{"formula": "gas-phase reaction Si(CF3)(OMe)3 → Si(CF3)(OMe)2 + OMe", "xc": "ωB97M-V//PBE0-D3(BJ)", "remark": "not checked against measurements", "BDE_298 [kJ/mol]": 515.2, "ΔG (298 K, 1 bar) [kJ/mol]": 458, "ΔG (500 K, 1 bar) [kJ/mol]": 418, "ΔG (700 K, 1 bar) [kJ/mol]": 379}
{"formula": "gaseous LaCp3", "case": "name: tris(cyclopentadienyl)lanthanum", "xc": "ωB97X-D3(BJ)", "shortest La–C bond length (central atom to ligand) [Å]": 2.797, "largest La–C separation between centre and ligand [Å]": 2.823, "∠(Cp_cent–La–Cp_cent) [°]": 120}
{"formula": "F on O's site in amorphous Ga-Zn oxide (Ga:Zn = 5:1)", "case": "at an O site originally bonded to Ga at 1.85 Å, Ga at 1.86 Å, Ga at 1.96 Å, Fermi level at the conduction band minimum, against ½F2 and ½O2", "xc": "r²SCAN", "remark": "a learned potential made the glass; not checked against measurements; one site in one model; may include the glass's own relaxation", "E^f (q = +1) [eV]": -0.12, "E^f (q = -1) [eV]": 0.77}
{"formula": "gas-phase dissociation AlMe2(SiMe3)⁺ → AlMe(SiMe3)⁺ + CH3", "xc": "ωB97M-V//ωB97X-D3(BJ)", "remark": "not checked against measurements", "reaction energy for dissociation at 0 K [eV]": 1.51}
{"formula": "clean NiSi(010) facet (space group No. 62 in the Pnma setting, shortest lattice vector b)", "case": "full inhibitor layer of aniline (bound by aniline → C6H6N* + H*), 1.13 nm² cell, 2.7 molecules per nm²", "xc": "r2SCAN+rVV10", "remark": "this method missed its lab check on layers' densities and losses; the slab has a lower form", "mean ΔE_rxn per molecule [eV]": -1.82, "reaction energy of putting back the most weakly held molecule [eV]": -1.47}
{"formula": "gas-phase dissociative electron attachment e⁻ + BCl2(OPh) → BCl(OPh) + Cl⁻", "xc": "r2SCAN-D4//ωB97X-D3(BJ)", "remark": "not checked against measurements", "thermochemical threshold at 0 K [eV]": 1.43}
{"formula": "gaseous SiCl3N(C(CH3)(NCH(CH3)2))(CH(CH3)2)", "xc": "PBE0-D3(BJ)", "r(Si–N) [Å]": 1.80, "minimum Si-Cl distance [Å]": 2.070, "upper end of the Si-Cl bond length range [Å]": 2.13}
{"formula": "crystalline C18H40Cl2N2Si4", "case": "molecular crystal, space group P21/c, 2 formula units per primitive cell", "xc": "rev-vdW-DF2", "density [g/cm3]": 1.185, "cell edge length parallel to the unique axis [Å]": 9.579}